Simulation summary

- Cs2HgBrCl3 (space group Immm, No. 71): r2SCAN+rVV10 mean Bader effective charge QB of Cs 0.87 e, mean Bader effective charge QB of Hg 0.88 e, mean Bader effective charge QB of Br -0.56 e, mean Bader effective charge QB of Cl -0.69 e